First-principles data

Calculations on CuGa$_3$Bi$_2$Se$_2$ (No. 115) with PBEsol+D3(BJ) yield a density of states N(E) averaged over approximately E$_F$ ± 0.2 eV of 0.156 states/eV per atom.
With optB88-vdW, we obtain for VNb$_5$N$_3$ (No. 8) a density of states N(E) averaged over approximately E$_F$ ± 0.2 eV of 0.453 states/eV per atom.
With PBEsol, we obtain for W4PdSi5 (P4/mmm) a density of states N(E) averaged over approximately E$_F$ ± 0.2 eV of 0.686 states/eV per atom, an isotropic shear modulus μ (Hill approximation) of 45.13 GPa, a Young's modulus (Voigt–Reuss–Hill average) of 127.0 GPa, a stiffness matrix element C11 of 283.9 GPa, a stiffness matrix element C12 of 209.9 GPa and a stiffness matrix element C13 of 183.8 GPa.
With PBEsol, we obtain for IrB (No. 129) a density of states N(E) averaged over approximately E$_F$ ± 0.2 eV of 0.326 states/eV per atom, a mean Fermi velocity ⟨v$_F$⟩ of 5.270 10⁵ m/s, an isotropically averaged Drude plasma energy of 5.156 eV, an ω$_p$ (basal plane) of 5.774 eV, a Drude plasma frequency for light polarized along c of 3.616 eV and a ρ$_{0λ}$ averaged over transport directions of 11.32 10⁻¹⁶ Ω m².
With PBEsol, we obtain for InGa2N2As (P3m1) (+1.2% biaxial strain in the (10-10) plane) a density of states N(E) averaged over approximately E$_F$ ± 0.2 eV of 0.108 states/eV per atom, a total energy per atom referenced to zero strain of 2.603 meV per atom and an average in-plane stress (tensile positive) of 2.178 GPa.
With r2SCAN-L, we obtain for CaScTeSe (R3m) (on the lattice of CaYTeSe) a density of states N(E) averaged over approximately E$_F$ ± 0.2 eV of 0.661 states/eV per atom and a mean Fermi velocity ⟨v$_F$⟩ of 3.334 10⁵ m/s.
Calculations on Heusler MnCo2Si (Fm-3m) (-1% biaxial strain in the (001) plane) with PBEsol yield a density of states N(E) averaged over approximately E$_F$ ± 0.2 eV of 0.306 states/eV per atom, a mean Fermi velocity ⟨v$_F$⟩ of 5.067 10⁵ m/s, an electron spin polarization in an energy window around E$_F$ of 96.33 %, a maximum local spin moment of 2.903 Bohr magnetons, a total energy per atom referenced to zero strain of 2.093 meV per atom and an average in-plane stress (tensile positive) of -3.216 GPa. Experiment gives unstrained MnCo2Si (L21, Fm-3m) an ordered moment of 3.6 μB (for Mn).
With r2SCAN+D3(BJ), we obtain for LaTi$_2$Si$_2$N (No. 139) (in the unit cell of LaRu$_2$Si$_2$N) a density of states N(E) averaged over approximately E$_F$ ± 0.2 eV of 0.979 states/eV per atom.
Calculations on TaTiNb4Si4 (P4/m) (+0.5% biaxial strain in the (001) plane) with rev-vdW-DF2 yield a density of states N(E) averaged over approximately E$_F$ ± 0.2 eV of 0.557 states/eV per atom.
With rMS-RPBEl, we obtain for TiAgAl$_6$ (No. 123) (in the unit cell of TiCuAl$_6$) a density of states N(E) averaged over approximately E$_F$ ± 0.2 eV of 0.560 states/eV per atom.
Calculations on Zr2Zn3Ga (Pmm2) with BLYP yield a density of states N(E) averaged over approximately E$_F$ ± 0.2 eV of 0.566 states/eV per atom.
With r2SCAN+D3(BJ), we obtain for Hf2TiTe6 (P-3m1) a density of states N(E) averaged over approximately E$_F$ ± 0.2 eV of 0.302 states/eV per atom.